Computed values

Formula; System; Method; Remark; Infrared intensity (per cell, summed over both in-plane directions) [km/mol]
(001) face of silicon (2×1 structure, rest of the surface covered with H); band of the rock of NH2 bonded to Ge (one mode per cell) at the reacting site after the step NH3(g) → NH2* + H* (at the two atoms of one dimer (bare Ge and bare Ge)), A_cell = 2.4 nm²; PBEsol; "not checked against measurements; the product may have lower forms; rough, from few k-points"; 190
amorphous SiO2 with 4.1 OH per nm²; "band of the bend of OH bonded to Si (mixed with the Si-O stretch of OH bonded to Si; motion of the slab's own bonds; the higher in wavenumber of 2 such; 2 modes per cell) at the reacting site before the step O-H* + O-SiCl3* → (O)2SiCl2* + HCl (earlier: SiCl4 binds at O-H and loses Cl as HCl), 1.5 nm² cell"; PBEsol; "not checked against measurements; one small patch, and a learned potential made the glass; rough, from few k-points"; 270